DFT results

wurtzite ZnO in P63mc
functional: HSEsol
theoretical max. energy gap near EF: 2.307 eV
theoretical E_gap (HOMO-LUMO): 2.307 eV
experimental value: band gap = 3.2 eV (bulk)

Mg4SiGe in #166, neutral Si vacancy, +1.6% equibiaxial strain in (0001) ∥ cubic {111}, supercell size: 24 atoms, pure elemental reservoirs
functional: PET-OMat-S (machine-learned potential)
energy of formation: 1.82 eV

SnSi2Ge3 in I-4m2, neutral Sn vacancy, 30-atom cell, from the pure elements
functional: MACE-MPA-0 (machine-learned potential)
energy of formation: 0.91 eV

CsSbO2 in #15, (001) surface, 7.1 Å thin film
functional: LAK
valence band maximum below the vacuum level: 4.55 eV

InI in #63, (100) surface, 7.1 Å thin film
functional: PBE0@PBE
theoretical band gap: 2.91 eV

AlGa3P4 in #25, neutral Al-on-P antisite defect (next to 4 Ga), periodic cell with 32 atoms
functional: GGA-PBE
remark: doubtful: the moment doesn't fit the electron count, so bands are partly filled on this k-mesh
total spin magnetic moment of the cell: 0.885 Bohr magnetons
maximum spin magnetic moment on a single atom: 0.084 Bohr magnetons

rock-salt PbS, (001) surface, 14.7 Å thin film
functional: GGA-PBE
valence band maximum below the vacuum level: 4.39 eV
experimental value: PbS (Fm-3m): ionisation energy = 5 eV (photoemission threshold)

Pt2GeSi in #26, (010) surface, 12.2 Å thin film
functional: PET-OMat-S (machine-learned potential)
γ_surf: 1.48 J/m2

BiSbSTe2 in #160, freestanding sheet, number of layers: 1
functional: DFT-LDA
remark: doubtful
valence band maximum below the vacuum level: 6.17 eV

SnHfS4 in #88, (110) surface, 8.8 Å thin film
functional: WC
valence band maximum below the vacuum level: 5.89 eV

Ga4AlN3P2 in R3m
functional: GGA-PBEsol
bulk modulus B: 125 GPa

Cd3Zn2S3Se2 in R3m, (11-20) surface, 8.1 Å film
functional: GGA-PBEsol
conduction band minimum below the vacuum level: 4.16 eV